DFT results

compound & symmetry & case & functional & result \\
\hline
LaNiGe & No. 129 & - & PBEsol+DMFT & largest lasting moment of a d shell in the paramagnet 0.110 μB; largest instantaneous moment of a d shell 1.017 μB; mass enhancement of the quasiparticles 1.238 \\
NbVTa2 & No. 225 & on the lattice of NbVMo2 & r2SCAN & phonon-limited resistivity at 300 K 16.8 μΩ cm \\
Si5C & No. 156 & +0.8% biaxial strain in the (0001) plane & LDA & density of states within about 0.2 eV of the Fermi level 0.130 states/eV per atom; energy relative to the unstrained cell 1.123 meV/atom; mean in-plane stress, positive in tension 1.489 GPa \\
Ga5PN3Sb & No. 160 & - & HSE12s & density of states within about 0.2 eV of the Fermi level 0.120 states/eV per atom \\